According to DFT (PBEsol), BaMgBiF in P4/nmm has a cell volume per atom of 26 Å³/atom.
At the SevenNet-0 (machine-learned potential) level, Y<sub>2</sub>Pt<sub>4</sub>ZnGa<sub>3</sub> in P-4m2, #115 shows a cell volume per atom of 19 Å³/atom.
At the rVV10 level, C<sub>30</sub>H<sub>36</sub>Br<sub>2</sub>N<sub>2</sub>O<sub>4</sub> in P-1, #2 (P = 1 GPa) (remark: doubtful: the cell isn't fully relaxed) shows a directional harmonic mean hole mass ⟨1/m<sub>h</sub>*⟩⁻¹ of 2.132 m_0.
At the r2SCAN+D3(BJ) level, TiSHCl in R3m (+0.8% biaxial strain in the (0001) plane) shows an electron band mass of 1.83 m_0.
According to PET-OMat-S (machine-learned potential), Lu<sub>2</sub>NBi in P4/nmm, #129 (P = 4 GPa) has a cell volume per atom of 21 Å³/atom.
At the DFT-LDA level, Co<sub>2</sub>AuSn in P4/mmm, #123 (+1% biaxial strain parallel to (100)) shows a mean density of states in a window of roughly ±0.2 eV centred on E<sub>F</sub> of 0.927 states/eV per atom, a ⟨v<sub>F</sub>⟩ of 1.884 10⁵ m/s, a spin polarization near E<sub>F</sub> of -60.05 %, a largest atomic spin magnetic moment of 0.599 Bohr magnetons, a strain energy of 2.545 meV per atom and an average in-plane stress (tensile positive) of 3.001 GPa.
According to r2SCAN+D3(BJ), CS14 in R-3m (-1.5% biaxial strain in the (0001) plane) has a directional harmonic mean hole mass ⟨1/m<sub>h</sub>*⟩⁻¹ of 2.818 m_0, a strain energy of 0.849 meV per atom and an average in-plane stress (tensile positive) of -0.367 GPa.
According to WC, Sr6CSeCl6 in P4/mmm has a lowest ω<sub>opt</sub>(Γ) (< 0 if imaginary) of -48.51 1/cm.